Simulation summary

1. thallium indium arsenide TlIn₃As₄ in P3m1: SevenNet-0 (machine-learned potential) formation energy -0.15 eV atom⁻¹
2. AgCu₂Sn intermetallic in Pmmn: PBE (remark: doubtful: it includes the strain energy of another functional's geometry) formation energy 0.05 eV atom⁻¹
3. K₄HF₃ in P4/mmm: r²SCAN (remark: doubtful: it includes the strain energy of another functional's geometry) formation energy -2.26 eV atom⁻¹
4. ThPt₃ intermetallic in Pm3̄m: LDA formation energy -1.07 eV atom⁻¹
5. tantalum chromium carbide TaCrC₂ in R3̄m: PBE (remark: doubtful: it includes the strain energy of another functional's geometry) formation energy -0.24 eV atom⁻¹
6. tungsten fluoride W₂F₅ in P4/mmm: r²SCAN (remark: doubtful: it includes the strain energy of another functional's geometry) formation energy -1.45 eV atom⁻¹
7. AlInGa2Sb4 in P222: optB88-vdW formation energy 0.02 eV atom⁻¹
8. rock-salt HfN in Fm-3m: r²SCAN (remark: doubtful: the pseudopotential, basis or grid may have caused an error) formation energy -1.99 eV atom⁻¹ [lab value: formation enthalpy -369.4 kJ/mol (NaCl type)]
9. lanthanum scandium aluminum oxide LaScAl₂O₆ in P3̄m1: PBEsol (remark: doubtful: it includes the strain energy of another functional's geometry) formation energy -3.13 eV atom⁻¹
10. Cu2ZnCl6 in C2/m: PBE+D3(BJ) formation energy -0.72 eV atom⁻¹
11. FeNbS4 in Cmmm: MACE-MPA-0 (machine-learned potential) formation energy -0.54 eV atom⁻¹
12. LiAg₅Sn₂ intermetallic in Pm: PET-MAD-S 1.6 (machine-learned potential) formation energy -0.07 eV atom⁻¹